With r²SCAN on HSE06 geometries, we obtain for a vanadium-for-B substitution in cubic boron nitride (charge 0, spin 1, about Td symmetry, nucleus: B with 4 N at 1.52 to 1.58 Å, 2.61 Å from the atom with the most spin, mean of 12 alike) a boron-11 quadrupole coupling constant (QCC) of 0.35 MHz and a spin density integrated over the atom's Voronoi cell of 0.011 electrons.